First-principles data

* reaction MoCp(CO)2(NO)* → MoCp(CO)(NO)* + CO* on Mo(321) precovered with 10.8 H per nm², 1.67 nm² surface supercell: optB88-vdW//rev-vdW-DF2 (remark: the same calculation in rev-vdW-DF2 missed its lab check on clean surfaces' barriers; an adsorbed state may be short-lived) activation energy from the adsorbed reactant 0.51 eV
* surface reaction NH_ad → H_ad + N_ad on Ir(211) in the presence of 9.1 coadsorbed NH per nm², 1.09 nm² surface supercell: optB88-vdW//rev-vdW-DF2 (remark: the same calculation in rev-vdW-DF2 missed its lab check on clean surfaces' barriers; the barrier may be too high, as the path starts above the reactants' lowest state; the layer rearranges into a higher form than its reference, and a lower one may exist) activation energy from the adsorbed reactant 1.21 eV, change in apparent activation energy relative to the clean surface, both measured from the gas phase 1.19 eV
* *BF$_2$ → *BF + *F over Rh(100): r2SCAN+rVV10//rev-vdW-DF2 (remark: the same calculation in rev-vdW-DF2 missed its lab check) activation energy from the adsorbed reactant 0.66 eV
* the reaction Si2Cl6* → SiCl2SiCl3* + Cl* on Si-terminated PtSi(011) (axes b < a < c) precovered with 3.8 CH2CHCH2 per nm², 1.58 nm² cell: rev-vdW-DF2 (remark: this method missed its lab check on clean surfaces' barriers; the barrier may be too high, as the path starts above the reactants' lowest state; the barrier may be too low, as DFT didn't follow the whole path) activation energy from the adsorbed reactant 1.22 eV, TS energy vs. gas-phase reactant 0.61 eV
* reaction Si(CH3)3(OCH(CH2N(CH3)2)(CH3))* → dmap* + Si(CH3)3* on Cu(111), dmap: 1-dimethylamino-2-propoxide: r2SCAN+rVV10//rev-vdW-DF2 (remark: the same calculation in rev-vdW-DF2 missed its lab check) activation energy from the adsorbed reactant 1.50 eV, TS energy vs. gas-phase reactant 0.25 eV
* reaction Al(CH3CH(CH2)CH3)2(iPr-amd)* → Al(CH3CH(CH2)CH3)(iPr-amd)* + CH3CH(CH2)CH3* on Al-terminated Ni2Al3(10-11), iPr-amd: N,N'-diisopropylacetamidinate: r2SCAN+rVV10//rev-vdW-DF2 (remark: the same calculation in rev-vdW-DF2 missed its lab check) activation energy from the adsorbed reactant 0.69 eV, TS energy vs. gas-phase reactant -1.06 eV
* the reaction CHOH* → CH* + OH* on Al-terminated D023-ZrAl3(110): r2SCAN+rVV10//rev-vdW-DF2 (remark: the same calculation in rev-vdW-DF2 missed its lab check) activation energy from the adsorbed reactant 0.12 eV
* HCOOH* dissociating to CHOH* + O* on Ru(0001) at 3.1 Me-amd/nm², 1.59 nm² cell, Me-amd: N,N'-dimethylacetamidinate: rev-vdW-DF2 (remark: this method missed its lab check on clean surfaces' barriers) activation energy from the adsorbed reactant 0.83 eV, TS energy vs. gas-phase reactant 0.36 eV
* CoH(PF$_3$)$_4$* → CoH(PF$_3$)$_3$* + PF$_3$* on Si-terminated CoSi$_2$(111) with 16.1 preadsorbed Si atoms/nm², 1.49 nm² surface supercell: optB88-vdW//rev-vdW-DF2 (remark: the same calculation in rev-vdW-DF2 missed its lab check on clean surfaces' barriers; the barrier may be too high, as the path starts above the reactants' lowest state; the saddle is mainly another motion than the bond's breaking) activation energy from the adsorbed reactant 0.90 eV, TS energy vs. gas-phase reactant 0.18 eV, change in apparent activation energy relative to the clean surface, both measured from the gas phase -0.62 eV
* the reaction CF2C(O)CHC(CF3)O* → CF2C(O)CC(CF3)O* + H* on Al/Cu-terminated η2-CuAl(001) (axes b < c < a): RPBE//rev-vdW-DF2 activation energy from the adsorbed reactant 1.79 eV
* elementary step SiH$_3$Cl* → SiH$_2$Cl* + H* on Mo$_3$Si(110) (Si termination) with N(CH$_3$)$_2$ pre-adsorbed at 3.7 per nm², 1.35 nm² surface supercell: rev-vdW-DF2 (remark: this method missed its lab check on clean surfaces' barriers; an adsorbed state may be short-lived; the layer rearranges into a higher form than its reference, and a lower one may exist; the search may have missed a lower arrangement of the layer) activation energy from the adsorbed reactant 0.30 eV
* step in which adsorbed cyclo[C(CH$_3$)(SiH)CHCHCHCH] gives up H to the Si-terminated ZrSi$_2$(021) surface (axes c < a < b), leaving cyclo[C(CH$_3$)(Si)CHCHCHCH]*: optB88-vdW//rev-vdW-DF2 (remark: the same calculation in rev-vdW-DF2 missed its lab check) activation energy from the adsorbed reactant 0.31 eV
* SiI$_2$OCH(CH$_3$)$_2$* → CH$_3$CH(CH$_3$)O* + SiI$_2$* on the Si/Ti-terminated C54-TiSi$_2$(131) surface, indexed with a < b < c: r2SCAN+rVV10//rev-vdW-DF2 (remark: the same calculation in rev-vdW-DF2 missed its lab check; further bonds break past the saddle) activation energy from the adsorbed reactant 0.62 eV
* reaction Al(C2H5)3* → Al(C2H5)2* + C2H5* on Al-terminated RuAl(100) precovered with 1.9 chd per nm², 1.61 nm² cell, chd: 1,3-cyclohexadiene: rev-vdW-DF2 (remark: this method missed its lab check on clean surfaces' barriers; the barrier may be too high, as the path starts above the reactants' lowest state) activation energy from the adsorbed reactant 1.00 eV, TS energy vs. gas-phase reactant -0.69 eV
* surface reaction SiH$_3$SiH$_2$SiH$_2$* → SiH$_3$SiH$_2$* + SiH$_2$* on the Si termination of HfSi(210) indexed with b < c < a: r2SCAN+rVV10//rev-vdW-DF2 (remark: the same calculation in rev-vdW-DF2 missed its lab check; an adsorbate has partly split; the saddle has no imaginary mode on a rigid slab) activation energy from the adsorbed reactant 0.25 eV
* the reaction Mo(N(CH3)2)2* → Mo(CH3NCH2)(N(CH3)2)* + H* on Si-terminated Mo5Si3(110): RPBE//rev-vdW-DF2 activation energy from the adsorbed reactant 0.64 eV
* reaction H2* → 2 H* on Ru/Si-terminated CsCl-type RuSi(110) precovered with 8.2 Cl per nm², 0.97 nm² surface supercell: RPBE//rev-vdW-DF2 (remark: the layer rearranges into a higher form than its reference, and a lower one may exist; the layer has a lower arrangement that the search missed; the surface itself rearranges; the search may have missed a lower arrangement of the layer) activation energy from the adsorbed reactant 0.78 eV
* the reaction Si2H6* → SiH3SiH2* + H* on Si-terminated IrSi(011) (axes b < a < c) precovered with 4.4 PF3 per nm², 1.57 nm² cell: optB88-vdW//rev-vdW-DF2 (remark: the same calculation in rev-vdW-DF2 missed its lab check on clean surfaces' barriers; the saddle has no imaginary mode on a rigid slab) activation energy from the adsorbed reactant 0.26 eV
* reaction Cu(hfac)(vtms)* → Cu(CF3C(O)CC(CF3)O)(vtms)* + H* on Al/Cu-terminated θ-CuAl2(101), hfac: hexafluoroacetylacetonate, vtms: vinyltrimethylsilane, SiC5H12: r2SCAN+rVV10//rev-vdW-DF2 (remark: the same calculation in rev-vdW-DF2 missed its lab check; a much lower path may exist) activation energy from the adsorbed reactant 1.97 eV, TS energy vs. gas-phase reactant -0.50 eV
* CH$_3$O* → HCHO* + H* on Hf/N-terminated HfN(100): RPBE//rev-vdW-DF2 activation energy from the adsorbed reactant 1.52 eV
* the reaction CH3C(O)CHCHCHCH* → CH2C(O)CHCHCHCH* + H* on Pt(111): optB88-vdW//rev-vdW-DF2 (remark: the same calculation in rev-vdW-DF2 missed its lab check) activation energy from the adsorbed reactant 0.96 eV
* reaction Co(CH3C(CH2)CH3)(tmeda)Cl* → Co(tmeda)Cl* + CH3C(CH2)CH3* on Al/Co-terminated CoAl(110), tmeda: tetramethylethylenediamine: RPBE//rev-vdW-DF2 (remark: a bond is so stretched that an adsorbate may be little more than its pieces) activation energy from the adsorbed reactant 0.26 eV
* the reaction AlI3* → AlI2* + I* on Al-terminated Al3Ta(110) precovered with 17.2 Al per nm², 1.4 nm² cell: RPBE//rev-vdW-DF2 activation energy from the adsorbed reactant 0.02 eV, TS energy vs. gas-phase reactant -0.47 eV, change in apparent activation energy relative to the clean surface, both measured from the gas phase 0.86 eV